compound & case & functional & remark & result \\
\hline
the reaction 2 Ni(CH2CHCH2)Cp(g) + 7 Al(CH3)3(g) + 17/2 H2(g) → Ni2Al3(s) + 2 Al(CH2CHCH2)(CH3)2(g) + 2 AlCp(g) + 17 CH4(g) & - & ωB97M-V with measured sublimation enthalpies and rev-vdW-DF2's formation energy of the solid & this method missed its lab check & ΔHr at 298 K -13.71 eV \\
a Si vacancy near the interface of SiO2 on the polar faces of 4H-SiC (model 3) & 5.8 Å into the 4H-SiC from interface 1, the Si face, (0001), of 4H-SiC against SiO2, at a site bonded to 4 C & HSE & one site in one model; a metastable level; the defect moves or rebonds away from this site; includes a wider rearrangement of the stack; this method missed its lab check & ε(+1/-1) − E_VBM, 4H-SiC 2.19 eV \\
gas-phase ligand exchange PtH2(CH3)Cp + SiH4 → PtH3Cp + SiH3CH3 & - & ωB97M-V//ωB97X-D3(BJ) & not checked against measurements & H(products) − H(reactants) at 298 K -69.8 kJ mol⁻¹; Gibbs free energy of the products relative to the reactants at 100 °C and 1 bar -80.7 kJ mol⁻¹; Gibbs free energy of the products relative to the reactants at 200 °C and 1 bar -83.7 kJ mol⁻¹; Gibbs free energy of the products relative to the reactants at 300 °C and 1 bar -86.8 kJ mol⁻¹; Gibbs free energy of the products relative to the reactants at 400 °C and 1 bar -89.9 kJ mol⁻¹ \\
In-Ga-O in the amorphous phase (In:Ga at. ratio 1:5) & Ga atom (bonded to 4 O; 3.47 Å from the defect) at an O vacancy (charge 0; the missing O was bonded to 1 In and 2 Ga; nearest metals Ga at 1.4 Å, In at 1.7 Å, Ga at 2.6 Å, Ga at 3.5 Å and Ga at 3.5 Å) & HSE06 on r2SCAN geometries & such values missed their lab check; a learned potential made the glass; includes a lasting rearrangement of the glass & quadrupole interaction constant C_Q of the ⁷¹Ga nucleus 12.0 MHz \\
amorphous InGaZnO_x (In/Ga/Zn molar ratio 2/3/1) & O atom (bonded to 3 Ga; 3.24 Å from the defect) at an O vacancy (charge +2; the missing O was bonded to 2 In, 1 Ga and 1 Zn; nearest metals In at 2.0 Å, Zn at 2.0 Å, In at 2.4 Å, Ga at 2.6 Å and Ga at 3.6 Å) & LAK on r2SCAN geometries & such values missed their lab check; a learned potential made the glass & electric quadrupole coupling constant C_Q of the O-17 nucleus 5.15 MHz \\
β-phase Si3N4 (0001) surface with areal densities of 6.0 NH2/nm² and 6.0 NH/nm² & band of the symmetric C-H stretch of CH3 bonded to N (mixed with the C-H stretch of CH2 bonded to C and N; one mode per cell) at the reacting site before the step N-Hf(NH2)(NEtMe)2* + NH3 → N-Hf(NH2)2(NEtMe)* + HNEtMe (earlier: Hf(NEtMe)4 binds at N-H and loses NEtMe as HNEtMe, then NH3 replaces the grafted group's NEtMe with NH2, releasing HNEtMe), 1.5 nm² cell & rev-vdW-DF2 & such values missed their lab check in r2SCAN+rVV10 & harmonic normal-mode frequency 2839 cm^-1 \\
one Ta atom filling a single Si vacancy 0.4 Å beneath the Sc-terminated (010) facet of ScSi & axes c < a < b & r2SCAN+rVV10 on rescaled rev-vdW-DF2 geometries & the same calculation in rev-vdW-DF2 missed its lab check on pure metals & formation energy of substitutional Ta on the Si site (referenced to the elemental solids) 3.91 eV \\
O vacancy with added H near the HfO2/Si(001) interface & 6.5 Å into the amorphous HfO2 from interface 1, the upper (001) face of Si against HfO2 & HISS & one site in one model; a lower structure may be missing; not checked against measurements & Eb vs. free H atom (EF at Si midgap, positive if bound) 3.41 eV \\
amorphous HfO2 with 6.7 OH per nm², then modified (OH replaced by F: 0.8 per nm²) & recoil ejection of HfF from the surface, kick along the outward normal to the group HfF as a whole, which has 6 Hf-O bonds to the surface and whose Hf lies 1.67 Å below the highest atom, 1.19 nm² cell at 0 K, one trajectory after a recoil of 15.4 eV, the departing fragment being the kicked atoms with any ligands that hung on them, less any that have broken away & r2SCAN molecular dynamics & may be off, as the trajectory didn't conserve energy well; a learned potential made the glass & spin moment integrated in the departing fragment's atomic spheres at 13.3 fs 0.00 μB; spin moment integrated in the departing fragment's atomic spheres at 28.3 fs 0.00 μB; spin moment integrated in the departing fragment's atomic spheres at 44.8 fs 0.00 μB; spin moment integrated in the departing fragment's atomic spheres at 64.3 fs 0.00 μB; spin moment integrated in the departing fragment's atomic spheres at 82.3 fs 0.00 μB; spin moment integrated in the departing fragment's atomic spheres at 107.8 fs 0.00 μB \\
an intermediate of the gas-phase ligand exchange WCl6 + Al(N(CH3)2)3 → W(N(CH3)2)Cl5 + Al(N(CH3)2)2Cl & singlet, with both the old and the new bonds & ωB97X-D3(BJ) & - & Al–Cl distance (bond formed in the reaction) 2.24 angstrom; Al-Cl Mayer bond order (bond formed by the reaction) 0.69 \\
perovskite CaTiO3 with 1 La for Ca and 1 Li for Ca in 8 formula units & lowest arrangement found, stress-free, space group Pm, pseudocubic axes a ≤ b ≤ c & PBEsol on r2SCAN+rVV10 geometries & not checked against measurements & mean Z*aa(Ca) 2.45 e; mean Ca BEC along b 2.39 e; avg. Ca Born effective charge (BEC, cc component) 2.55 e; mean Z*aa(La) 4.02 e; mean La BEC along b 4.40 e; avg. La Born effective charge (BEC, cc component) 4.02 e \\
cubic diamond (C) & defect pair of substitutional N and substitutional Al, in its lowest form at each charge & HSE & - & ε(0/1+) − Ev 0.02 eV; pressure coefficient of the (+1/0) charge transition level with respect to the valence band edge 0 meV/GPa; pressure coefficient of the (+1/0) transition level relative to the conduction band, as depth below the CBM 6 meV/GPa \\
C at the coincidence interface of Ir(111) with β-Si3N4(0001) & one solute atom per 1.60 nm², matched at 25:3 surface cells, rotated by 30°, Si3N4 strained by 3.2% and 3.2% & r²SCAN & this method missed its lab check; an idealized interface, with no sites tried inside the Si3N4; may include a gain of the host's own; the fracture surfaces are metastable & free-surface minus interface segregation energy per solute atom (Rice-Wang, negative = embrittling), with the solute on the Ir fracture surface 0.74 eV; Δ(2γ_int), solute on the Ir fracture surface 0.07 J/m2 \\
clean AlAs(001)-c(4×4)β & reaction PH2C(CH3)3(g) → PHC(CH3)3* + H* (dissociative adsorption) at the two atoms of one dimer (bare As and bare As), the dimer is the middle one of its block, 1.28 nm² cell & transition-state theory on HSE06-D3(BJ)//r2SCAN+rVV10 & r2SCAN+rVV10 missed its lab check on barriers & log10 of the rate constant (s⁻¹) for reaction from the adsorbed state at 400 °C -0.9; log10 of the rate constant (s⁻¹) for reaction from the adsorbed state at 550 °C 1.7; log10 of the rate constant (s⁻¹) for reaction from the adsorbed state at 700 °C 3.4 \\
otherwise H-covered Ge(001)-2×1 & reaction SiH2Cl2(g) → SiH2Cl* + Cl* (dissociative adsorption; SiH2Cl goes to the Ge atom and Cl to the B atom) at the two atoms of one dimer (bare Ge and bare B), 2.56 nm² cell & transition-state theory on HSE06-D3(BJ)//r2SCAN+rVV10 & r2SCAN+rVV10 missed its lab check on barriers & base-10 logarithm of the per-site rate (s⁻¹, per free site) of barrier crossing from the gas at 1 Torr and 300 °C 1.5; base-10 logarithm of the per-site rate (s⁻¹, per free site) of barrier crossing from the gas at 1 Torr and 400 °C 1.5; base-10 logarithm of the per-site rate (s⁻¹, per free site) of barrier crossing from the gas at 1 Torr and 500 °C 1.5; log10 of the rate constant in s⁻¹ from the adsorbed state at 300 °C 7.9; log10 of the rate constant in s⁻¹ from the adsorbed state at 400 °C 8.4; log10 of the rate constant in s⁻¹ from the adsorbed state at 500 °C 8.9 \\
oxygen-deficient Ga-doped rutile TiO2 (2 Ti-site Ga and 1 O vacancy in 8 f.u.) & lowest arrangement found, (110) film clamped to the lattice of SnO2, space group P1, the ideal rutile cell's axes a ≤ b & LDA & not checked against measurements; for one orientation of the dopants; the film keeps a shear from its dopants' order & a-axis lattice constant 4.498 angstrom; b-axis length 4.544 angstrom; lattice constant c 3.192 angstrom \\